DFT results

OH-terminated amorphous Al2O3 (7.2 OH nm⁻²), Mo(CO)6 adsorbed on a full inhibitor layer of (dimethylamino)dimethyl(octyl)silane (bound by SiMe2(nOct)(NMe2) + H* → SiC10H23* + C2H7N; 2.7 per nm²), in-plane cell area 1.11 nm²; transition-state theory on HSE06-D3(BJ)//r2SCAN+rVV10 (remark: not checked against measurements; one patch of a glass that a learned potential made; the slab has a lower form; with estimated vibrations); Ea(molecular desorption, 250 °C) in the Arrhenius rate law 0.72 eV; log10 of the rate constant for non-dissociative desorption in s⁻¹ at 150 °C 7.8; log10 of the rate constant for non-dissociative desorption in s⁻¹ at 250 °C 9.5; log10 of the rate constant for non-dissociative desorption in s⁻¹ at 350 °C 10.6
reaction W((CH3)3CN)2(N(CH3)2)2* + O* → W(CH3C(CH2)(CH3)N)((CH3)3CN)(N(CH3)2)2* + OH* on W(110); rev-vdW-DF2 (remark: this method missed its lab check); transition-state energy relative to the separately adsorbed reactants 1.47 eV
amorphous SiO2 surface with 4.1 OH groups per nm², band of the Si-O stretch of O bonded to Hf and Si (mixed with the bend of OH bonded to Hf and Si; motion of the slab's own bonds; the lower in wavenumber of 2 such; one mode per cell) at the reacting site before the step O-H* + (O)2HfCl2* → (O)3HfCl* + HCl (earlier: HfCl4 binds at O-H and loses Cl as HCl, then the grafted group loses Cl as HCl to another O-H), 1.5 nm² per periodic cell; rev-vdW-DF2 (remark: such values missed their lab check in r2SCAN+rVV10; one small patch, and a learned potential made the glass); harmonic frequency 986 cm⁻¹
OH-terminated amorphous InGaZnO4 (6.9 OH nm⁻²), reaction O-H* + Ru(EtCp)2 → O-Ru(EtCp)* + EtCpH (Ru(EtCp)2 = bis(ethylcyclopentadienyl)ruthenium) at a full inhibitor layer of (dimethylamino)trimethylsilane (bound by SiMe3(NMe2) + H* → SiC3H9* + C2H7N; 3.4 per nm²), less one molecule per cell,, in-plane cell area 1.16 nm²; r2SCAN+rVV10 (remark: one patch of a glass that a learned potential made; the slab has a lower form); TS bond length of the reacting H–C pair 1.34 angstrom; TS bond length of the reacting Ru–O pair 2.21 angstrom; TS bond length of the reacting O–H pair 1.40 angstrom; shortest of 5 reacting Ru–C distances in the TS geometry 2.25 angstrom; longest reacting Ru–C distance at the TS (of 5) 3.60 angstrom
P42/nmc-phase HfO2 whose cation sites are 6.25% Al and whose O sites are 1.56% vacant, the vacancies compensating the dopant, epitaxially strained to the (001) plane of the polar phase at -2% biaxial strain, in its own lowest-energy orientation, single Hf30Al2O63 SQS; r2SCAN+rVV10 (remark: the tetragonal cell is distorted, and is tetragonal only on average); mean Born dynamical charge of Al 3.08 e; mean Born dynamical charge of Hf 5.17 e; mean Born dynamical charge of O -2.56 e
AlN (wurtzite), Sc content 37.5% of cation sites, fully relaxed, single Al30Sc18N48 SQS; DFT (LDA); static dielectric constant in the c-plane, strain-clamped 9.95; static dielectric constant along c at fixed strain 14.28
F atom transfer from adsorbed SiF3I to the Si-terminated NiSi2(111) surface, leaving SiF2I*; optB88-vdW//rev-vdW-DF2 (remark: not checked against measurements); reaction energy at infinite separation of the adsorbed species -0.72 eV
Si DB backed by three Si atoms near the Si(001)/HfO2 interface, 0.6 Å into the Si from interface 1, the upper (001) face of Si against HfO2, total charge +1, reaction: Si-H + H in a bond of the channel → bare Si + H2; HSE06 + transition-state theory with a kT/h prefactor (remark: one path at one site in one model; this method missed its lab check); common logarithm of the forward rate coefficient in s⁻¹, with zero-point correction, at 125 °C -17.0; common logarithm of the forward rate coefficient in s⁻¹, with zero-point correction, at 400 °C -4.5; log10 of the reverse-reaction rate per second with zero-point vibrational energy correction, 125 °C -9.2; log10 of the reverse-reaction rate per second with zero-point vibrational energy correction, 400 °C 0.1
wurtzite AlN with 16.7% Zn and 16.7% Zr on the cation sublattice, (0001) film, equibiaxial strain +1%, one SQS realization (Al32Zn8Zr8N48), single polarization domain; DFT (r2SCAN) (remark: not checked against measurements); stiffness tensor element c11 303 GPa; stiffness tensor element c12 131 GPa; stiffness tensor element c13 117 GPa; stiffness tensor element c33 244 GPa; stiffness tensor element c44 98 GPa
the gas-phase reaction [Cu(NEtMe)]2 → 2 Cu(NEtMe); ωB97M-V//PBE0-D3(BJ) (remark: not checked against measurements); dissociation enthalpy ΔH at 298 K 251.6 kJ/mol; Gibbs free energy of reaction at 298 K and 1 bar 189 kJ/mol; Gibbs free energy of reaction at 500 K and 1 bar 145 kJ/mol; Gibbs free energy of reaction at 700 K and 1 bar 101 kJ/mol
anatase TiO2 with 2 La for Ti and 1 W for Ti in 8 formula units, lowest arrangement found, stress-free, space group P1; r2SCAN+rVV10 (remark: not checked against measurements; the anatase cell is probably only metastable; the anatase cell is partly reconstructed); effective coordination number of La 6.5; maximum La displacement from the ideal position 0.76 angstrom; mean distance between tungsten and its coordinating neighbours 1.848 angstrom; shortest bond distance involving tungsten 1.798 angstrom; effective coordination number of W 4.9; maximum W displacement from the ideal position 0.89 angstrom
beryllium (11-20) surface in P6_3/mmc, slab thickness 15.8 Å, stepped cleavage surface, lateral cell dimensions 3.57 × 7.84 Å, Be at depth 1.10 Å from the uppermost atom; DFT (r2SCAN); closest Be–Be separation 2.182 angstrom